Computed values

- Ni₃PtGe₂ [P4mm]: rev-vdW-DF2 density of states within about 0.4 eV of the Fermi energy 0.285 states/eV per atom
- Ta₂PdS₄Se₂ [C2/m]: r2SCAN density of states within about 0.4 eV of the Fermi energy 0.144 states/eV per atom
- TiTaNbC3 [P4mm], on the lattice of VTaNbC3: SOGGA density of states within about 0.4 eV of the Fermi energy 0.297 states/eV per atom
- PdZr₂ [C2/m]: MS-PBEl density of states within about 0.4 eV of the Fermi energy 0.694 states/eV per atom
- In₂Pd [I4/mcm]: mBEEF density of states within about 0.4 eV of the Fermi energy 0.374 states/eV per atom
- TlPd₂Pt [C2/m]: WC density of states within about 0.4 eV of the Fermi energy 0.844 states/eV per atom
- MnFe2Co3Si6 [C2/m]: r2SCAN (remark: doubtful) density of states within about 0.4 eV of the Fermi energy 0.299 states/eV per atom, DOS spin polarization near E_F 59.66 %, maximum local spin moment 0.789 Bohr magnetons
- Co₂GdSi₂ [P4/mmm], lattice fixed to that of GdIr₂Si₂: mBEEF density of states within about 0.4 eV of the Fermi energy 0.637 states/eV per atom, DOS spin polarization near E_F 21.71 %, maximum local spin moment 6.952 Bohr magnetons
- Ga₂Cd₃MgCa₆ [I4mm]: PBEsol+D3(BJ) density of states within about 0.4 eV of the Fermi energy 0.626 states/eV per atom
- Mo₃NbTa₂ [P4/mmm]: PBEsol density of states within about 0.4 eV of the Fermi energy 0.704 states/eV per atom
- NbCa₅O₆ [C2/m]: HISS (remark: doubtful: a missing or small moment may come from starting with too little spin, or none) density of states within about 0.4 eV of the Fermi energy 0.189 states/eV per atom
- Al₃In₂MgY₃La₃ [Imm2]: vdW-DF3-opt1 density of states within about 0.4 eV of the Fermi energy 0.641 states/eV per atom
- Ti6Nb2VZn3 [Cmmm], +2.4% biaxial strain in the (001) plane: PBEsol density of states within about 0.4 eV of the Fermi energy 1.277 states/eV per atom, strain energy per atom 9.098 meV atom⁻¹, direction-averaged in-plane stress σ_ip (positive for tension) 3.711 GPa
- PtNiSb₂ [P-3m1]: r²SCAN+rVV10 density of states within about 0.4 eV of the Fermi energy 0.490 states/eV per atom
- W2AlGaS8 [Cm], +4.5% shear strain between [010] and [100]: LDA density of states within about 0.4 eV of the Fermi energy 0.215 states/eV per atom, strain energy per atom 5.900 meV atom⁻¹, shear stress τ 2.402 GPa
- NbHfVC₃ [P-3m1]: HSE06 density of states within about 0.4 eV of the Fermi energy 0.263 states/eV per atom